Simulation summary

Within DFT-r2SCAN, Y3IrAg2 (P-3m1) is found to have a bulk elastic modulus of 92 GPa.
Within DFT-r2SCAN, B2 ScZn (Pm-3m) is found to have a bulk elastic modulus of 83 GPa.
Within DFT-r2SCAN, NiPdZnIn (F-43m) is found to have a bulk elastic modulus of 147 GPa.
Within DFT-r2SCAN, YCuF6 (R-3) is found to have a bulk elastic modulus of 21 GPa.
Within DFT-r2SCAN, Tb3In5S12 (P2_1/m) is found to have a bulk elastic modulus of 65 GPa.
Within r²SCAN+rVV10, MgIn4Bi2 (Cmmm) is found to have a bulk elastic modulus of 38 GPa.
Within DFT-r2SCAN, W2Co3Pt4 (C2/m) is found to have a bulk elastic modulus of 265 GPa.
CaLa3Sn2 (Ibam) was studied in DFT-r2SCAN, where its bulk elastic modulus equals 45 GPa.
BaCu2Ge3O9·H2O (Cmcm) was studied in DFT-r2SCAN, where its bulk elastic modulus equals 96 GPa.
Cs2CdV2O6Cl2 (Cm) was studied in DFT-r2SCAN, where its bulk elastic modulus equals 24 GPa.
C6H16Cu2F4N2O6P2 (P2_1/c) was studied in r²SCAN+rVV10, where its bulk elastic modulus equals 31 GPa.
Within DFT-r2SCAN, BaYAgS3 (Cmcm) is found to have a bulk elastic modulus of 55 GPa.
Within DFT-r2SCAN, Lu2Cu2O5 (Pna2_1) is found to have a bulk elastic modulus of 140 GPa.
Sc3Rh2In3 (P-62m) was studied in DFT-r2SCAN, where its bulk elastic modulus equals 100 GPa.
ThIr3B2 (P6/mmm) was studied in DFT-r2SCAN, where its bulk elastic modulus equals 269 GPa.
aluminum monoselenide (P6_3mc) was studied in r²SCAN+rVV10, where its bulk elastic modulus equals 31 GPa.